First-principles data

1. amorphous multicomponent oxide with In, Ga and Zn cations in a mole ratio of 5:1:6, O atom (bonded to 1 In and 3 Zn; 2.67 Å from the defect) at an O vacancy holding two H (charge +2; as one H on metal and a hydroxyl; the missing O was bonded to 1 In and 3 Zn; nearest metals Zn at 1.8 Å, In at 2.0 Å, Zn at 2.4 Å, Zn at 2.4 Å and In at 3.6 Å): r2SCAN (remark: not checked against measurements; a learned potential made the glass; includes a lasting rearrangement of the glass; without the cell's charged background, about 0.2 eV higher per unit of positive charge; with the core hole its sign may differ) initial-state ΔBE(O 1s) vs. the O mean in the defect-free film -0.12 eV, O 1s binding energy shift in the initial-state approximation, relative to the same atom without the defect 0.56 eV
2. a-InGaZnO4 (cooling rate 3 K/ps), O atom (bonded to 2 In and 1 Zn; to 2 In, 1 Ga and 1 Zn without the defect; 2.65 Å from the defect) at an O vacancy (charge 0; the missing O was bonded to 2 In, 1 Ga and 1 Zn; nearest metals Zn at 1.5 Å, In at 1.9 Å, Ga at 2.1 Å, In at 3.0 Å and Ga at 3.6 Å): r2SCAN (remark: not checked against measurements; a learned potential made the glass; includes a lasting rearrangement of the glass; with the core hole its sign may differ) initial-state ΔBE(O 1s) vs. the O mean in the defect-free film -0.78 eV, O 1s binding energy shift in the initial-state approximation, relative to the same atom without the defect -0.27 eV
3. amorphous multicomponent oxide with In, Ga and Zn cations in a mole ratio of 3:1:2, O atom (bonded to 1 In, 1 Ga and 1 Zn; 3.70 Å from the defect) at an O vacancy holding one H (charge +1; as H on metal; the missing O was bonded to 3 In; nearest metals In at 2.1 Å, In at 2.2 Å, In at 2.6 Å, Zn at 3.3 Å and Zn at 3.5 Å): r2SCAN (remark: not checked against measurements; a learned potential made the glass; without the cell's charged background, about 0.2 eV higher per unit of positive charge; with the core hole its sign may differ) initial-state ΔBE(O 1s) vs. the O mean in the defect-free film 0.17 eV, O 1s binding energy shift in the initial-state approximation, relative to the same atom without the defect -0.03 eV
4. a-InZnO (In:Zn = 1:1), O atom (neighbours Zn at 1.99 Å (which has 3 O), In at 2.08 Å (5 O), In at 2.11 Å (5 O), Zn at 2.42 Å (4 O); 2.39 Å from the defect) at an O vacancy (charge 0; the missing O was bonded to 1 In and 3 Zn; nearest metals Zn at 1.5 Å, Zn at 1.7 Å, Zn at 1.7 Å, Zn at 2.7 Å and In at 3.0 Å): r2SCAN (remark: not checked against measurements; a learned potential made the glass; it may ionize in a larger cell; includes a lasting rearrangement of the glass; with the core hole its sign may differ) initial-state ΔBE(O 1s) vs. the O mean in the defect-free film 0.28 eV, O 1s binding energy shift in the initial-state approximation, relative to the same atom without the defect 0.21 eV
5. amorphous In-Ga-Zn oxide (In:Ga:Zn = 10:1:1), O atom (bonded to 2 In and 1 Ga; 3.10 Å from the defect) at an O vacancy holding one H (charge +1; as H on metal; the missing O was bonded to 3 In; nearest metals In at 1.8 Å, In at 2.2 Å, In at 2.3 Å, In at 3.2 Å and In at 3.6 Å): r2SCAN (remark: not checked against measurements; a learned potential made the glass; without the cell's charged background, about 0.2 eV higher per unit of positive charge; with the core hole its sign may differ) initial-state ΔBE(O 1s) vs. the O mean in the defect-free film 0.24 eV, O 1s binding energy shift in the initial-state approximation, relative to the same atom without the defect 0.09 eV
6. am-In2O3, O atom (bonded to 3 In; 2.86 Å from the defect) at interstitial H (charge -1; as H on metal; nearest metals In at 1.9 Å, In at 1.9 Å, In at 2.6 Å, In at 2.6 Å and In at 3.8 Å): r2SCAN (remark: not checked against measurements; a learned potential made the glass; usually not the lowest form at this charge; without the cell's charged background, about 0.2 eV higher per unit of positive charge; with the core hole its sign may differ) initial-state ΔBE(O 1s) vs. the O mean in the defect-free film -0.35 eV, O 1s binding energy shift in the initial-state approximation, relative to the same atom without the defect -0.25 eV
7. amorphous multicomponent oxide with In, Ga and Zn cations in a mole ratio of 4:2:3, O atom (bonded to 1 In, 1 Ga and 2 Zn; 3.26 Å from the defect) at interstitial H (charge +1; as a hydroxyl; nearest metals Ga at 2.4 Å, In at 2.7 Å, Ga at 2.8 Å, In at 2.8 Å and In at 2.8 Å): r2SCAN (remark: not checked against measurements; a learned potential made the glass; without the cell's charged background, about 0.2 eV higher per unit of positive charge; with the core hole its sign may differ) initial-state ΔBE(O 1s) vs. the O mean in the defect-free film 0.01 eV, O 1s binding energy shift in the initial-state approximation, relative to the same atom without the defect 0.14 eV
8. a-InGaO (In:Ga = 1:5), O atom (bonded to 1 In and 2 Ga; 2.69 Å from the defect) at interstitial H (charge +1; as a hydroxyl; nearest metals Ga at 2.4 Å, Ga at 2.5 Å, In at 2.5 Å, Ga at 2.8 Å and Ga at 2.9 Å): r2SCAN (remark: not checked against measurements; a learned potential made the glass; without the cell's charged background, about 0.2 eV higher per unit of positive charge; with the core hole its sign may differ) initial-state ΔBE(O 1s) vs. the O mean in the defect-free film 0.16 eV, O 1s binding energy shift in the initial-state approximation, relative to the same atom without the defect 0.24 eV
9. a-InGaO (In:Ga = 3:1), O atom (bonded to 1 In and 2 Ga; 2.42 Å from the defect) at an O vacancy holding two H (charge 0; as two H on metals; the missing O was bonded to 1 In and 2 Ga; nearest metals Ga at 1.8 Å, In at 2.2 Å, Ga at 2.5 Å, Ga at 2.9 Å and Ga at 3.5 Å): r2SCAN (remark: not checked against measurements; a learned potential made the glass; with the core hole its sign may differ) initial-state ΔBE(O 1s) vs. the O mean in the defect-free film 0.18 eV, O 1s binding energy shift in the initial-state approximation, relative to the same atom without the defect 0.06 eV
10. amorphous multicomponent oxide with In, Ga and Zn cations in a mole ratio of 1:3:2, O atom (bonded to 1 In and 3 Zn; 3.35 Å from the defect) at an O vacancy (charge 0; the missing O was bonded to 2 Ga and 1 Zn; nearest metals Ga at 1.6 Å, Ga at 1.7 Å, Zn at 1.8 Å, Ga at 3.7 Å and Zn at 3.9 Å): r2SCAN (remark: not checked against measurements; a learned potential made the glass; with the core hole its sign may differ) initial-state ΔBE(O 1s) vs. the O mean in the defect-free film -0.04 eV, O 1s binding energy shift in the initial-state approximation, relative to the same atom without the defect 0.05 eV
11. amorphous In-Zn oxide (In:Zn = 5:1), O atom (bonded to 3 In and 1 Zn; 2.82 Å from the defect) at an O vacancy holding one H (charge +1; as H on metal; the missing O was bonded to 4 In; nearest metals In at 2.2 Å, In at 2.3 Å, In at 2.5 Å, In at 2.7 Å and Zn at 2.9 Å): r2SCAN (remark: not checked against measurements; a learned potential made the glass; without the cell's charged background, about 0.2 eV higher per unit of positive charge; with the core hole its sign may differ) initial-state ΔBE(O 1s) vs. the O mean in the defect-free film -0.14 eV, O 1s binding energy shift in the initial-state approximation, relative to the same atom without the defect 0.15 eV
12. amorphous multicomponent oxide with In, Ga and Zn cations in a mole ratio of 2:1:3, O atom (bonded to 1 Ga and 2 Zn; 2.32 Å from the defect) at interstitial H (charge -1; as H on metal; nearest metals In at 1.7 Å, Ga at 2.6 Å, Zn at 2.7 Å, Ga at 2.8 Å and Zn at 3.1 Å): r2SCAN (remark: not checked against measurements; a learned potential made the glass; usually not the lowest form at this charge; includes a lasting rearrangement of the glass; without the cell's charged background, about 0.2 eV higher per unit of positive charge; with the core hole its sign may differ) initial-state ΔBE(O 1s) vs. the O mean in the defect-free film -0.13 eV, O 1s binding energy shift in the initial-state approximation, relative to the same atom without the defect -0.31 eV
13. amorphous multicomponent oxide with In, Ga and Zn cations in a mole ratio of 2:1:1, O atom (bonded to 1 In, 1 Ga and 1 Zn; 2.59 Å from the defect) at interstitial H (charge -1; as H on metal; nearest metals In at 1.7 Å, In at 2.1 Å, Zn at 2.5 Å, In at 3.2 Å and In at 3.4 Å): r2SCAN (remark: not checked against measurements; a learned potential made the glass; usually not the lowest form at this charge; includes a lasting rearrangement of the glass; without the cell's charged background, about 0.2 eV higher per unit of positive charge; with the core hole its sign may differ) initial-state ΔBE(O 1s) vs. the O mean in the defect-free film -0.17 eV, O 1s binding energy shift in the initial-state approximation, relative to the same atom without the defect 0.07 eV
14. amorphous multicomponent oxide with In, Ga and Zn cations in a mole ratio of 3:1:1, O atom (bonded to 2 In and 1 Zn; 2.70 Å from the defect) at an O vacancy holding two H (charge 0; as two H on metals; the missing O was bonded to 3 In and 1 Ga; nearest metals Ga at 1.8 Å, In at 2.3 Å, In at 2.7 Å, In at 2.7 Å and In at 3.4 Å): r2SCAN (remark: not checked against measurements; a learned potential made the glass; with the core hole its sign may differ) initial-state ΔBE(O 1s) vs. the O mean in the defect-free film -0.31 eV, O 1s binding energy shift in the initial-state approximation, relative to the same atom without the defect -0.13 eV
15. amorphous La2O3/amorphous SiO2 heterostructure, model's only O atom bonded to two La and two Si in the amorphous SiO2 in a stack: PBEsol on HSE06 geometries (remark: atoms' shifts narrowly missed their lab check; one small model of the interface; includes this model's interface dipole) initial-state XPS shift of the O 1s line relative to its mean position within the amorphous La2O3 1.71 eV